Computed values

At the PET-MAD-S 1.6+D3(BJ) (machine-learned potential) level, ordered AuSI0.5Br0.5 in P1, No. 1 shows a volume of 27.1 Å³ per atom.
According to DFT (PBEsol), CuGa2LiS2Se2 in C2, No. 5 (-2.4% equibiaxial strain in (010)) has a lowest optical phonon at the zone centre (negative if imaginary) of 69.51 cm⁻¹.
At the DFT (PBEsol) level, CuMgScSn in F-43m, No. 216 (in the unit cell of MgScPdSn) (remark: doubtful: two programs disagree under PBEsol) shows an electron-phonon coupling constant λ of 0.344.
At the DFT (PBEsol) level, ordered Hf0.5Ti0.5Au in P4mm, No. 99 (under an applied pressure of 5 GPa) (remark: without LO-TO splitting) shows a highest zone-center phonon of 267 cm⁻¹.
Experiment gives unstrained BN (zincblende, F-43m) a band gap of 6.36 eV (298 K). According to sX-LDA, BN in F-43m (+2.25% shear strain between [110] and [001]) has a theoretical band gap of 5.47 eV.
At the DSH level, HfMgO5Si in Cc, No. 9 (under an applied pressure of 4 GPa) shows a theoretical smallest direct gap of 8.123 eV.
According to r2SCAN+D3(BJ)-ATM, pyrochlore Lu2O7Sn2 has a formation energy of -2.84 eV per atom.
At the r2SCAN meta-GGA level, ordered Ba0.5Sr0.5Ru2P2 in Cmmm, No. 65 shows a density of 6.494 g/cm³, a mean distance to the nearest neighbour of 2.526 Å, a lattice constant a of 5.706 Å, a lattice constant b of 11.83 Å, a lattice constant c of 5.705 Å and a mean distance from Ba to its 22 nearest neighbours of 3.640 Å.
At the PET-OMat-S (machine-learned potential) level, Ru3SnTi2 in P-3m1, No. 164 shows an elastic constant C44 of 111.4 GPa, a Poisson's ratio (Hill average) of 0.275, a longitudinal speed of sound in a polycrystal of 5.987 km/s, a transverse speed of sound in a polycrystal of 3.336 km/s and an elastic Debye temperature of 445.5 K.
According to DFT (PBEsol), In2Rh3Ti in P4/mmm, No. 123 has a bulk modulus of 181 GPa.
At the DFT-LDA level, Cd2ScBiO6 in R3 shows an electron effective mass of 0.25 electron masses.
At the r2SCAN meta-GGA level, Mo2W in Fd-3m, No. 227 (in the unit cell of WCr2) shows a density of states within about 0.2 eV of the Fermi level of 0.890 states/eV per atom.
At the MACE-MPA-0 (machine-learned potential) level, ordered NiGa0.5Al0.5 in P4/mmm, No. 123 shows a volume of 12.2 Å³ per atom.
At the r2SCAN meta-GGA level, BaBrLuO6 in P312, No. 149 (under an applied pressure of 6 GPa) shows a change in volume of -6.548 %.
At the PBEsol on HSE06 bands+SOC level, AlSiP in P3m1 shows an electron mobility at 300 K (mean over directions) of 527.3 cm²/(V s), an electron mobility at 300 K (in the basal plane) of 506.1 cm²/(V s), an electron mobility at 300 K (along c) of 569.6 cm²/(V s), a hole mobility at 300 K (mean over directions) of 137.7 cm²/(V s), a hole mobility at 300 K (in the basal plane) of 195.1 cm²/(V s) and a hole mobility at 300 K (along c) of 22.95 cm²/(V s).
According to BLYP, GeNb3V2 in Cmmm, No. 65 has a density of states within about 0.4 eV of the Fermi level of 1.042 states/eV per atom.
According to PET-OMAD-S (machine-learned potential), AuHfPdPt in I-4m2, No. 119 has a bulk modulus of 198 GPa.
At the rev-vdW-DF2 level, AsCdLi in R-3m, No. 166 shows a density of states within about 0.2 eV of the Fermi level of 0.065 states/eV per atom.
According to r2SCAN meta-GGA, Sc2Se3 in Immm, No. 71 (+1% uniaxial deformation along [010], cell otherwise fixed) has an energy relative to the unstrained cell of 1.007 meV/atom and a uniaxial stress, positive in tension of 1.413 GPa.
According to HSE06+D3(BJ), NbPt2S5Se in P3m1, No. 156 has a theoretical band gap of 0.00 eV.
At the DFT-LDA level, As2CrCu3 in P-4m2, No. 115 shows a magnetic moment of 0.09 μB per atom.
According to DFT (PBEsol), Sc5FeSe6 in P-31m (remark: not the ground state) has a density of states within about 0.4 eV of the Fermi level of 0.652 states/eV per atom, a spin polarisation near the Fermi level of -26.51 %, a shear modulus (Hill average) of 45.36 GPa, a Young's modulus (Hill average) of 116.1 GPa, an elastic constant C11 of 123.3 GPa and an elastic constant C12 of 48.06 GPa.
At the EAM (force field) level, TaPt in P4/nmm (+3% biaxial strain in the (100) plane) (remark: without LO-TO splitting) shows a highest zone-center phonon of 145 cm⁻¹.
According to DFT (PBEsol), Zn6Te5O in P31m has a shear modulus (Hill average) of 24.63 GPa, a Young's modulus (Hill average) of 64.74 GPa, a highest zone-centre vibration of the computed cell of 420.8 cm⁻¹, an energy of mixing from ZnO and ZnTe in the P63mc structure of 79.43 meV/atom, a Poisson's ratio (Hill average) of 0.314 and a longitudinal speed of sound in a polycrystal of 3.913 km/s.
According to mBJ, CdO6Zn5 in P31m, No. 157 (in the unit cell of MgZn5O6) has a theoretical band gap of 2.24 eV.
At the vdW-DF2 level, CuP3Si2 in Imm2, No. 44 shows a formation energy of -0.20 eV per atom.
At the HISS level, Ir3MnV2 in P4/mmm, No. 123 shows a density of states within about 0.4 eV of the Fermi level of 0.348 states/eV per atom, a spin polarisation near the Fermi level of 93.58 % and a largest spin moment on one atom of 4.310 μB.
At the DFT (PBEsol) level, ordered Cd0.6Hg0.4Se in R3m, No. 160 shows a lowest optical phonon at the zone centre (negative if imaginary) of 18.16 cm⁻¹.
In the lab, unstrained CaBi2 (Cmcm) shows a band gap of 0 eV (a metal, no gap). According to DFT (PBEsol), CaBi2 in P21/m (on the lattice of CaSb2) has a theoretical band gap of 0.00 eV.
According to HSE06 hybrid DFT, Al2HgSe2Te2 in C2, No. 5 has a formation energy of -0.67 eV per atom.
According to DFT (PBEsol), ordered ZnS0.2Se0.4Te0.4 in R3m, No. 160 has a density of 5.370 g/cm³, a mean distance to the nearest neighbour of 2.443 Å, a lattice constant a of 4.072 Å, a lattice constant c of 49.87 Å and a mean distance from the Zn site to its 4 nearest neighbours of 2.497 Å.
According to B1WC, ordered Zr0.5Ti0.5PtSi in P-4m2, No. 115 has a theoretical smallest direct gap of 2.022 eV.